DFT results

PBEsol on HSE06 geometries predicts that Sc(Si) in diamond cubic Si (charge 0, spin 1/2, about Cs symmetry, nucleus: Sc with 4 Si at 2.61 to 2.67 Å, part of the defect, 2.67 Å from the atom with the most spin) (remark: transition-metal guests' couplings missed their lab check; sensitive to the k-mesh; rough, as it's sensitive to the k-mesh) has an isotropic ⁴⁵Sc hyperfine coupling constant A_iso of 5.53 MHz and an anisotropic hyperfine constant b of ⁴⁵Sc (A∥ = a + 2b) of 13.2 MHz.